We ran r²SCAN+rVV10 on a single Au adatom on Cu(100) under 3% of biaxial compression (remark: this method missed its lab check on metal adatoms) and found that its adsorption energy referenced to the isolated gas-phase atom (negative if bound) is -3.772 eV.
When a single W adatom on Ta(110) with Ga in a quarter of its top layer is calculated with RPBE (remark: the same calculation in r2SCAN+rVV10 missed its lab check on metal adatoms; the added element's arrangement is assumed), the adsorption energy referenced to the isolated gas-phase atom (negative if bound) is -6.026 eV.